{"formula": "BaCa3O4", "sg": "Cmmm, orthorhombic", "case": "under 4.5 GPa pressure", "xc": "HSE12s", "calculated direct gap Eg,dir [eV]": 4.517}
{"formula": "Ba3ZrTi2O9", "sg": "Pmm2, orthorhombic", "case": "under 3 GPa pressure", "xc": "rSCAN", "calculated direct gap Eg,dir [eV]": 2.905}
{"formula": "HfW2S8", "sg": "P-3m1, trigonal", "xc": "Hartree-Fock", "calculated direct gap Eg,dir [eV]": 6.597}
{"formula": "Sr2Nb2O7", "sg": "Cmc21", "case": "-1.6% uniaxial strain along [001]", "xc": "HSE06", "calculated direct gap Eg,dir [eV]": 4.227, "expt.": "unstrained Sr2Nb2O7 (layered perovskite, Cmc21): band gap = 3.9 eV"}
{"formula": "LaHfSbO6", "sg": "P312", "case": "-1% biaxial strain in the (11-20) plane", "xc": "PBEsol0", "calculated direct gap Eg,dir [eV]": 5.871, "median optical transition energy [eV]": 11.52}
{"formula": "Co4P4Se3S", "sg": "R3", "xc": "HSEsol", "calculated direct gap Eg,dir [eV]": 2.106, "hole effective mass mh* harmonically averaged over directions [m₀]": 0.314}
{"formula": "ZnPb3S3Se", "sg": "R3m, rhombohedral", "xc": "HSE06", "calculated direct gap Eg,dir [eV]": 0.910}
{"formula": "Pb3S2Te", "sg": "P6_3mc, hexagonal", "xc": "ωB97X", "calculated direct gap Eg,dir [eV]": 5.866}
{"formula": "TaI3Br", "sg": "C2/m, monoclinic", "xc": "M06-SX", "calculated direct gap Eg,dir [eV]": 1.301}
{"formula": "h-tungstia", "sg": "P6/mmm, hexagonal", "case": "under +3.38% shear between [1-100] and [0001]", "xc": "GW (G₀W₀@PBEsol)", "calculated direct gap Eg,dir [eV]": 2.144, "expt.": "unstrained WO3 (P21/c): smallest direct gap = 3.5 eV (direct optical gap, photoelectrochemical)"}
{"formula": "CsO2Cl", "sg": "Cmcm, orthorhombic", "xc": "HSE06", "calculated direct gap Eg,dir [eV]": 4.558, "hole effective mass mh* harmonically averaged over directions [m₀]": 2.261}
{"formula": "Pt2Ge2TeSe", "sg": "P21", "case": "+1% uniaxial strain along [010]", "xc": "PBEsol", "remark": "doubtful: the gap is so narrow that the bands may be crossed or inverted", "calculated direct gap Eg,dir [eV]": 0.692}
{"formula": "TiGeSi2O8", "sg": "Pm, monoclinic", "xc": "DD-r2SCANH", "calculated direct gap Eg,dir [eV]": 3.709}
{"formula": "Sb2Se2Te", "sg": "R-3m", "xc": "TPSSh", "calculated direct gap Eg,dir [eV]": 0.871}
{"formula": "KAsH4", "sg": "C2", "case": "on the lattice of RbAsH4", "xc": "DD-r2SCANH", "calculated direct gap Eg,dir [eV]": 4.351}
{"formula": "stannite Ag2ZnSiSe4", "sg": "I-42m, tetragonal", "case": "biaxial ε∥ = -1.5%, (001) plane", "xc": "HSE06", "calculated direct gap Eg,dir [eV]": 1.558, "E(ε) − E(0) [meV per atom]": 2.276, "mean in-plane stress (negative in compression) [GPa]": -0.980}
{"formula": "MgZn4Se2Te3", "sg": "R3m, rhombohedral", "case": "uniaxially strained by -1% along [11-20]", "xc": "HSE06", "calculated direct gap Eg,dir [eV]": 1.573}
{"formula": "CsLiTeBr4Cl2", "sg": "C2, monoclinic", "case": "under 4 GPa pressure", "xc": "GW (G₀W₀@r2SCAN)", "calculated direct gap Eg,dir [eV]": 4.023}
{"formula": "LaTaO4 (lanthanum orthotantalate)", "sg": "Cmc2_1, orthorhombic", "case": "uniaxially strained by +3% along [100], zero transverse strain", "xc": "HSE06", "calculated direct gap Eg,dir [eV]": 4.836}
{"formula": "RuO4 (ruthenium tetraoxide)", "sg": "C2/c, monoclinic", "case": "biaxial ε∥ = +2%, (001) plane", "xc": "HSE06+D3", "calculated direct gap Eg,dir [eV]": 3.945, "E(ε) − E(0) [meV per atom]": 0.206, "mean in-plane stress (negative in compression) [GPa]": 0.418}
{"formula": "Mo4SeTe7", "sg": "P3m1, trigonal", "case": "biaxial ε∥ = -2.4%, (0001) plane", "xc": "GLLB-SC", "calculated direct gap Eg,dir [eV]": 1.044}
{"formula": "Rb2PdH6", "sg": "Fm-3m, cubic", "xc": "QSGW", "calculated direct gap Eg,dir [eV]": 6.556}
{"formula": "W2MoSe4Te2", "sg": "P3m1", "case": "-0.75% biaxial strain in the (0001) plane", "xc": "r2SCAN+D3(BJ)", "calculated direct gap Eg,dir [eV]": 1.045}
{"formula": "chalcopyrite silver thioaluminate", "case": "under 1 GPa pressure", "xc": "HSE06", "calculated direct gap Eg,dir [eV]": 3.226, "expt.": "AgAlS2 (chalcopyrite, I-42d) at ambient pressure: band gap = 3.13 eV"}